Ca2Fe2O5 [R-3m] by r2SCAN+U → shear elastic modulus 57 GPa, Young's modulus of elasticity 151 GPa
orthorhombic antiperovskite Ba3SiO(100) surface by HSE06, as a correction to r2SCAN+rVV10 → ionisation energy (IE) of the most stable crystal face calculated with HSE06 1.65 eV, E_vac − EC (HSE06) 1.05 eV
NpAl3 [Pm-3m, no. 221] by r2SCAN, from the Fermi surface → average unscreened plasma frequency 3.63 eV
Zr3TiC2N2 [R-3m, no. 166] by r2SCAN → crystallographic density Dx 6.53 g/cm3, energy relative to the most stable decomposition products 55 meV per atom, cohesive energy per atom 7.29 eV atom⁻¹, electronic DOS g(EF) 0.26 per eV per atom
MgMnN2 [Pnma, no. 62] by r2SCAN → crystallographic density Dx 4.14 g/cm3, cohesive energy per atom 4.27 eV atom⁻¹
Sc6Cu23 [Fm-3m, no. 225], H_i center by r2SCAN (remark: in a cell of 29 atoms) → binding energy Eb of one inserted H atom 0.73 eV, volume change on inserting one H atom -1.2 Å³
CuAu-ordered InGaSb2(112) surface by r2SCAN+rVV10 → surface energy γ 0.59 J/m²
Ca2TiSnO6 [P2_1/c, no. 14] by r2SCAN → crystallographic density Dx 4.84 g/cm3, energy relative to the most stable decomposition products 9 meV per atom, cohesive energy per atom 5.88 eV atom⁻¹
K4Hg2PoSe [R-3m, no. 166], neutral V_Se center by r2SCAN+rVV10 → change in net spin moment caused by a single vacancy 0.00 μB
InTe2 [P-3m1, no. 164] by r2SCAN+rVV10 → bulk modulus B0 51 GPa
V8Os8Ir8Zn8H [Imm2, no. 44], no spin by r2SCAN → crystallographic density Dx 15.23 g/cm3, cohesive energy per atom 5.55 eV atom⁻¹, electronic DOS g(EF) 0.365 per eV per atom
GdFe15InSi15O48 [P1] by r2SCAN+U → ΔHf -2.49 eV atom⁻¹
LiLa2CuO2Se2 [P-4m2, no. 115] by r2SCAN → ΔHf -2.46 eV atom⁻¹
Ru2ZnSn [P63/mmc] by r2SCAN+rVV10 → total magnetic moment per atom 0.52 μ_B/atom
In8W7Se15S7 [R3] by r2SCAN → bulk modulus B0 25 GPa
ZnBe4S5 [Cmc2_1, no. 36] by r2SCAN → ΔHf -1.16 eV atom⁻¹
SmRu2Si2 [I4/mmm, no. 139] by LDA → bulk modulus B0 165 GPa
GeSe2 [Fdd2], (110) surface by the study of adsorption in HSE06+D4 (starting from r2SCAN+rVV10's structures) → E_ads of CO (HSE06+D4) -0.16 eV
Ti12O23(O2) [Cm, no. 8] by r2SCAN → shear elastic modulus 61 GPa, Young's modulus of elasticity 166 GPa
Al3SbP2 [P-4m2, no. 115], elements: metals by r2SCAN+rVV10 → lowest formation energy of an AB + BA antisite defect pair 3.47 eV
RuO3 [R-3c] by r2SCAN → ΔHf -0.77 eV atom⁻¹
Pd8Zn3Al4Ge(211) surface [Pm-3m, no. 221] by r2SCAN → work function φ 4.53 eV
Y2AuAl(111) surface [Fm-3m, no. 225] by r2SCAN → work function φ 3.14 eV
Ca3MnN3 [Cmcm] by r2SCAN → crystallographic density Dx 3.39 g/cm3, energy relative to the most stable decomposition products -48 meV per atom, cohesive energy per atom 4.45 eV atom⁻¹